DFT results

crystal & case & method & remark & ¹¹⁵In Fermi contact hyperfine coupling [MHz] & smallest-magnitude principal value of the ¹¹⁵In hyperfine tensor [MHz] & A$_{mid}$(¹¹⁵In) (hyperfine principal value of intermediate magnitude) [MHz] & ¹¹⁵In hyperfine coupling tensor principal component (largest in magnitude) [MHz] \\
\hline
amorphous InGaZnO4 & In atom (neighbours O at 2.09, 2.11, 2.12, 2.25 and 2.28 Å; nearest metal Zn at 3.06 Å; 4.1 Å from the defect) at an O vacancy holding one H (charge 0; as H on metal; the missing O was bonded to 1 In, 1 Ga and 2 Zn; nearest metals Ga at 2.0 Å, Zn at 2.2 Å, In at 2.3 Å, Zn at 2.4 Å and In at 3.5 Å) & LAK on r2SCAN geometries & not checked against measurements; a learned potential made the glass; it may ionize in a larger cell; the isotropic part lacks core polarization; this form is never the stable one in HSE06 & 169 & 165 & 165 & 176 \\